Calculated properties

Task: estimate the r2SCAN+U result for IrVO5 in Pnma.
Answer: compression modulus 101 GPa

Q: What does r2SCAN give for orthorhombic iron scandium sulfide Fe2Sc2S5 in Cmc2_1?
A: The compression modulus is 88 GPa.

Task: estimate the r2SCAN+rVV10 result for tetragonal rubidium aluminum telluride RbAlTe2 in I4/mcm.
Answer: compression modulus 23 GPa

Q: What does r2SCAN give for orthorhombic Rb2AlH2F3 in Cmmm?
A: The compression modulus is 26 GPa.

Task: estimate the r2SCAN+rVV10 result for orthorhombic indium tin sulfide InSn2S4 in Cmmm.
Answer: compression modulus 56 GPa

Task: estimate the r2SCAN+rVV10 result for ZrCu8In3 in R3m.
Answer: compression modulus 135 GPa

Q: What does r2SCAN give for orthorhombic cadmium aluminum bismuth telluride CdAlBiTe in Pca2_1?
A: The compression modulus is 41 GPa.

Task: estimate the r2SCAN result for orthorhombic V-Fe-Al compound VFe14Al in Cmmm.
Answer: compression modulus 159 GPa

Task: estimate the r2SCAN result for orthorhombic thorium chromium boride ThCr2B6 in Immm.
Answer: compression modulus 254 GPa

Q: What does r2SCAN give for tetragonal CuIn2AsS2 in I-4m2?
A: The compression modulus is 67 GPa.

Q: What does r2SCAN+rVV10 give for L21 HoCu2In?
A: The compression modulus is 103 GPa.

Task: estimate the r2SCAN result for rhombohedral hafnium titanium nitride Hf3TiN4 in R-3m.
Answer: compression modulus 277 GPa